Task: estimate the r2SCAN+rVV10 result for NbS2ICl (#2).
Answer: volume per atom 25.2 Å³/atom

Task: estimate the r2SCAN result for the (023) surface of Y4PtS2 (#63).
Answer: γ_surf 0.99 J/m²

Q: What does r2SCAN give for Ta5Mo11 (#123)?
A: The incompressibility is 255 GPa.

Task: estimate the r2SCAN result for double perovskite NaGdMgWO6.
Answer: magnetization M 0.00 μB per atom

Task: estimate the r2SCAN+U result for Sr15Cu8PdO24 (C2) (remark: the magnetic order is undecided).
Answer: site magnetic moment (max.) 1.14 μ_B and Js 0.03 T

Q: What does r2SCAN give for Ba2V2O7 (#2)?
A: The formation enthalpy is -3.05 eV per atom.

Task: estimate the r2SCAN result for CaCu2O3 (Pmmn).
Answer: volume per atom 12.2 Å³/atom

Task: estimate the HSE06+D3 result for CaPd7Se16O40 (P-1).
Answer: calculated Eg^SOC 3.03 eV, density ρ 4.81 g/cm^3 and decomposition energy (negative if stable) 14 meV atom⁻¹

Task: estimate the the study of a defect (r2SCAN+rVV10, against HSE06's band edges) result for interstitial Ni in Cu2SiTe3 (Cc).
Answer: E_form (mid-gap Fermi level, growth conditions favoring the defect) 1.68 eV and energy to form the interstitial from its elemental reservoir at a mid-gap Fermi level 0.62 eV

Task: estimate the r2SCAN result for the (201) surface of Sc2MgGa2 (#127).
Answer: γ_surf 1.24 J/m²

Q: What does PBEsol give for V5Si (Cmmm)?
A: The formation enthalpy is -0.27 eV per atom.

Q: What does r2SCAN give for La5Ge4 (#62)?
A: The incompressibility is 56 GPa.

Task: estimate the r2SCAN result for Li5Cu2Ni3O10 (P-1).
Answer: density ρ 4.94 g/cm^3, decomposition energy (negative if stable) 52 meV atom⁻¹ and E_coh 4.32 eV per atom

Task: estimate the r2SCAN result for the (01-12) surface of AuSiP (#160) (remark: may be polar).
Answer: γ_surf 1.06 J/m²

Task: estimate the r2SCAN+U result for Y16TaMo15O48 (P-1).
Answer: site magnetic moment (max.) 1.68 μ_B, Js 0.01 T and lowest energy among non-FM spin configurations, referenced to FM -49 meV per magnetic atom

Task: estimate the r2SCAN result for the (20-1) surface of Hf2Ni4Cu3 (C2/m) (no spin).
Answer: γ_surf 2.06 J/m²